Calculated properties

zinc-blende SiC, Re incorporated on the Si sublattice (Re_Si), q = +1, S = 2/2, without phonon–carrier scattering, n_def = 1×10²⁰ cm⁻³; PBEsol (partly with r2SCAN force constants) + T-matrix and Boltzmann transport (remark: the same calculation in r2SCAN missed its lab check on dopants that give free carriers; the defect's scattering is probably a little low; leaves out scattering by the defect's spin or reorientation); reduction of the lattice thermal conductivity at 300 K: 67 %; added thermal resistivity at 300 K: 4.3 m K/kW
rutile SnO2 (space group P42/mnm), As on O's site, charge +3, As relaxed off the site, like an interstitial beside a vacancy, no free-carrier scattering, 1e20 defects/cm³, averaged over directions; PBEsol (partly with r2SCAN force constants) + T-matrix and Boltzmann transport (remark: the same calculation in r2SCAN missed its lab check on dopants that give free carriers; the defect's scattering is probably a little low); reduction of the lattice thermal conductivity at 300 K: 55 %; added thermal resistivity at 300 K: 31 m K/kW
beta-Si3N4, Pt interstitial (Pt_i), isotropic average, with 1e20 neutral defects per cm³; HSE06 (partly with r2SCAN force constants) + T-matrix and Boltzmann transport (remark: the same calculation in r2SCAN missed its lab check; may not be converged in the phonon mesh; the change in the bonds probably reaches beyond the atoms calculated; this method makes the pure crystal's conductivity far too high; a defect's relative effect may be much too large); reduction of the lattice thermal conductivity at 300 K: 50 %
cubic GaAs, Ti interstitial (Ti_i), q = +1, S = 3/2, without phonon–carrier scattering, n_def = 1×10²⁰ cm⁻³; r2SCAN + T-matrix and Boltzmann transport (remark: this method missed its lab check on dopants that give free carriers; the defect's scattering is probably a little low; leaves out scattering by the defect's spin or reorientation); reduction of the lattice thermal conductivity at 300 K: 34 %; added thermal resistivity at 300 K: 12 m K/kW